Simulation summary

* TS of the protolysis Ga(CH₃)₂F(g) + HF(g) → Ga(CH₃)F₂(g) + CH₄(g), on the singlet surface: ωB97X-D3(BJ) length of the breaking Ga–C bond 2.12 Å, Mayer bond order of the scissile gallium–carbon bond 0.66, length of the breaking H–F bond 1.15 Å, Mayer bond order of the scissile hydrogen–fluorine bond 0.45, bond-forming Ga···F distance 2.02 Å, Mayer bond order between the bond-forming Ga and F atoms 0.45